First-principles data

With TPSS, we obtain for TiVGe in I4/mmm (remark: doubtful: it includes the strain energy of another functional's geometry) a ΔE<sub>f</sub> of -0.63 eV per atom. Calculations on orthorhombic HfNbNiSi<sub>3</sub> in Amm2 with DFT-r2SCAN yield a ΔE<sub>f</sub> of -0.46 eV per atom.